| Crystal | System | Theory | Remark | Free energy of the product complex with respect to the isolated reactants at 25 °C [kJ mol⁻¹] |
|---|---|---|---|---|
| Al–O bond-breaking reaction of the Al2O3 model cluster Al(OH)2(H2O)-OAl(OH)2(H2O) with HO2⁻ (O–O bond retained) in water | with 3 extra explicit water molecules and 1 M etchant, route where the new group first attaches to the metal | ωB97M-V/SMD//B3LYP-D4 | this method missed its lab check; includes the metal's uptake of water; the metal may hold too few waters; forms with a further bridge, which can be much lower, were left out | -32.8 |